First-principles data

According to AM05, AgAu3Sn4Sb4 (P-43m) has a volume of 25 Å³/atom.

According to r2SCAN, monoclinic KRbGe2H6 (Pm) has a volume of 18 Å³/atom.